Calculations on a P_As center (site 2 of 2) in Y4SiAs2Se (space group #119) (1/8 substitution) with r2SCAN yield a unit cell dimension a of 5.808 angstrom, a c of 11.63 angstrom, an average nearest-neighbor distance at the 6-coordinate dopant site of 2.860 angstrom and a lattice volume change on a per-atom basis of -0.454 %.
With HSE06, we obtain for BaSrS2O8 (space group P-3m1) a unit cell dimension a of 5.422 angstrom and a c of 8.061 angstrom.